Computed values

non-crystalline InGaZnO4 formed by cooling at 270 kelvin per picosecond, In atom (bonded to 6 O; 3.58 Å from the defect) at an O vacancy (charge +2; the missing O was bonded to 1 In, 1 Ga and 1 Zn; nearest metals Zn at 1.7 Å, In at 2.1 Å, Ga at 2.9 Å, Zn at 3.2 Å and Zn at 3.5 Å) by r2SCAN (remark: not checked against measurements; a learned potential made the glass; includes a lasting rearrangement of the glass; without the cell's charged background, about 0.2 eV higher per unit of positive charge; with the core hole its sign may differ) => In 1s binding energy shift in the initial-state approximation, relative to the In mean in the pristine film 0.71 eV, In 1s BE shift (initial state only, same atom, defective minus pristine) 0.78 eV
amorphous indium zinc oxide with an atomic In:Zn ratio of 5:1, In atom (bonded to 4 O; to 6 O without the defect; 2.73 Å from the defect) at an O vacancy (charge +2; the missing O was bonded to 3 In and 1 Zn; nearest metals Zn at 2.5 Å, In at 2.6 Å, In at 2.7 Å, In at 2.7 Å and In at 3.0 Å) by r2SCAN (remark: not checked against measurements; a learned potential made the glass; without the cell's charged background, about 0.2 eV higher per unit of positive charge; with the core hole its sign may differ) => In 1s binding energy shift in the initial-state approximation, relative to the In mean in the pristine film 0.77 eV, In 1s BE shift (initial state only, same atom, defective minus pristine) 0.42 eV
amorphous In-Ga-Zn oxide (In:Ga:Zn = 3:1:1), In atom (bonded to 5 O; 3.76 Å from the defect) at an O vacancy holding two H (charge 0; as two H on metals; the missing O was bonded to 3 In; nearest metals In at 2.0 Å, In at 2.2 Å, In at 2.5 Å, Zn at 2.6 Å and In at 3.6 Å) by r2SCAN (remark: not checked against measurements; a learned potential made the glass; with the core hole its sign may differ) => In 1s binding energy shift in the initial-state approximation, relative to the In mean in the pristine film 0.21 eV, In 1s BE shift (initial state only, same atom, defective minus pristine) -0.04 eV
non-crystalline In–Ga–Zn oxide with [In]:[Ga]:[Zn] = 3:1:2, In atom (bonded to 5 O and 1 H; to 6 O without the defect; 2.29 Å from the defect) at an O vacancy holding one H (charge +1; as H on metal; the missing O was bonded to 2 In and 1 Ga; nearest metals In at 2.0 Å, In at 2.4 Å, Ga at 2.4 Å, Ga at 3.2 Å and Zn at 3.5 Å) by r2SCAN (remark: not checked against measurements; a learned potential made the glass; without the cell's charged background, about 0.2 eV higher per unit of positive charge; with the core hole its sign may differ) => In 1s binding energy shift in the initial-state approximation, relative to the In mean in the pristine film 0.37 eV, In 1s BE shift (initial state only, same atom, defective minus pristine) 0.27 eV
non-crystalline In–Ga–Zn oxide with [In]:[Ga]:[Zn] = 2:1:1, In atom (with a share of the trapped electrons; neighbours O at 2.15, 2.19, 2.41, 2.41 and 2.47 Å; nearest metal In at 2.86 Å; 1.87 Å from the defect) at an O vacancy (charge 0; the missing O was bonded to 3 In and 1 Ga; nearest metals In at 1.5 Å, In at 1.9 Å, Ga at 2.4 Å, In at 2.8 Å and Zn at 3.2 Å) by r2SCAN (remark: not checked against measurements; a learned potential made the glass; includes a lasting rearrangement of the glass; with the core hole its sign may differ) => In 1s binding energy shift in the initial-state approximation, relative to the In mean in the pristine film 0.61 eV, In 1s BE shift (initial state only, same atom, defective minus pristine) 0.47 eV
glassy In2O3, In atom (bonded to 5 O; 3.10 Å from the defect) at interstitial H (charge +1; as a hydroxyl; nearest metals In at 2.6 Å, In at 2.6 Å, In at 2.6 Å, In at 3.1 Å and In at 3.5 Å) by r2SCAN (remark: not checked against measurements; a learned potential made the glass; without the cell's charged background, about 0.2 eV higher per unit of positive charge; with the core hole its sign may differ) => In 1s binding energy shift in the initial-state approximation, relative to the In mean in the pristine film 0.16 eV, In 1s BE shift (initial state only, same atom, defective minus pristine) 0.01 eV